LDA on r2SCAN+rVV10 geometries run on free-standing rutile (P42/mnm) TiO₂(110) slab with 4 cation layers, 2×1 cell, with 2 × (O replaced by NH) on each face per 38 Å² cell (remark: not checked against measurements; these methods wrongly put other TiO2 phases below rutile) finished: energy relative to the bulk rutile (P42/mnm) phase and free NH3 and H2O at 0 K = 462.7 meV per cation